Within MEAM (force field), tetragonal Ni<sub>3</sub>Co<sub>3</sub>FeMn [P4mm] is found to have an incompressibility of 190 GPa.
Within MACE-MPA-0 (machine-learned potential), tetragonal GaNi<sub>2</sub>W [P4/mmm] is found to have an incompressibility of 219 GPa.
Within SevenNet-l3i5 (machine-learned potential), BiCdPb₃ [P2₁/m, #11] (remark: doubtful: it relaxed to a cell whose proportions differ from the given one's by over 8%) is found to have an incompressibility of 31 GPa.
Within MACE-MPA-0 (machine-learned potential), trigonal Sn<sub>4</sub>Cu<sub>3</sub>Co [P-3m1] is found to have an incompressibility of 81 GPa.
tetragonal carbon dioxide (CO<sub>2</sub>) [P4<sub>2</sub>/mnm] (P = 1.5 GPa) was studied in r2SCAN+D3(BJ), where its incompressibility equals 19 GPa. In experiments on CO2 (I, Pa-3) at ambient pressure, the bulk modulus is 6.1 GPa.
trigonal TaZrScO<sub>6</sub> [P-31c] was studied in SevenNet-0 (machine-learned potential), where its incompressibility equals 152 GPa.
Within DFT (PBEsol), tetragonal FeCrSrP<sub>2</sub> [I-4m2] is found to have an incompressibility of 87 GPa.
cubic Pt<sub>2</sub>TaMg [Fm-3m] was studied in DFT (PBEsol), where its incompressibility equals 202 GPa.